Simulation summary

PBEsol gives a Cd_{In} center (next to 3 As and 1 Sb) in rhombohedral GaIn₃AsSb₃ in R3m (1 in 12) a substitutional energy of 0.35 eV.

PBEsol predicts that Ga substituting for Zn (site 1 of 3) in CdHg2Zn3S6 in P3m1 (1 in 12) has a substitutional energy of 0.85 eV.

r²SCAN+rVV10 predicts that a Sn_{Bi} center in tetragonal BiCu₂LaO₂Te₂ in P4mm (1 in 4) has a substitutional energy of -0.29 eV.

r2SCAN predicts that a W_{Cr} center in orthorhombic Ir₂FeCr in Pmm2 (1 in 8) (remark: doubtful: the cells may be in different spin or electronic states, so their differences needn't come from the stated change) has a substitutional energy of -6.17 eV.

PET-OMat-S (machine-learned potential) predicts that a S_{P} center in rhombohedral Rh₄SiP in R3̄m (1 in 4) has a substitutional energy of 1.44 eV.

PBEsol gives a Bi_{Zn} center (site 2 of 2) in orthorhombic WZn₃N₄ in Pmn2₁ (1 in 12) a substitutional energy of 3.56 eV.

r2SCAN gives a B_{C} center in TlTi₂C MAX phase (1 in 8) a substitutional energy of 1.26 eV.

PBEsol predicts that a Rb_{Ba} center (7-fold site) in orthorhombic MgBa₂As₂ in Cmc2₁ (1 in 12) has a substitutional energy of 2.30 eV.

WC predicts that a Pt_{V} center in α-VSr₂O₄ in I4/mmm (1 in 5) (remark: doubtful: it includes the strain energy of another functional's geometry) has a substitutional energy of 6.55 eV.

HSE06 gives a Si_{As} center (site 2 of 6) in monoclinic GaIn₆PAs₆ in Cm (1 in 18) a substitutional energy of 1.94 eV.

rVV10 gives a Pd_{Nb} center in 1T-niobium(IV) sulfide (1 in 9) a substitutional energy of 3.07 eV.

HSE06 gives a Bi_{Sb} center in hexagonal GaTi₃Zr₃Sb₂ in P6̄2m (1 in 6) a substitutional energy of 1.02 eV.